beta-silicon nitride, boron-for-nitrogen substitution, threefold-axis N site (2c), charge state 0, off-site B configuration, defect density 1 × 10^20 cm^-3, isotropic average; HSE06 (partly with r2SCAN force constants) + T-matrix and Boltzmann transport (remark: the same calculation in r2SCAN missed its lab check; this method makes the pure crystal's conductivity far too high); additional thermal resistivity at 300 K: 2.6 m K/kW